Computed values

Task: estimate the HSE06 on r²SCAN geometries result for Sb_Al at the Al core of the 90° Shockley partial dislocation in cubic AlSb (F-43m) (Burgers vector 1/6⟨112⟩, line along ⟨110⟩, glide plane (111), core structure: glide set, with the double-period reconstruction, one defect per 17.5 Å of line) (remark: not checked against measurements).
Answer: most stable charge state (at the core, Fermi level at mid-gap) 1 e, most stable charge state (in the bulk, Fermi level at mid-gap) 1 e, transition level above the bulk valence band (+2/+1, in the bulk) 0.52 eV, transition level above the bulk valence band (+1/0, in the bulk) 0.91 eV and transition level above the bulk valence band (0/-2, in the bulk) 1.73 eV